{"formula": "orthorhombic MnCoB4", "sg": "Pmm2", "case": "+2.4% biaxial strain in the (001) plane", "xc": "DFT-PBEsol", "remark": "doubtful", "energy relative to the unstrained cell [meV/atom]": 16.63}
{"formula": "Gd4FeGa6Ge6", "sg": "Im-3m", "xc": "PBE+U", "formation energy [eV per atom]": -0.46}
{"formula": "C", "case": "sheet, +3.2% biaxial strain in its plane", "xc": "LCBOP (force field)", "lowest optical phonon at the zone centre (negative if imaginary) [cm⁻¹]": 832.1}
{"formula": "Zn2SSe", "sg": "P3m1", "case": "at 2 GPa", "xc": "r2SCAN+D3(BJ)", "calculated band gap [eV]": 2.18}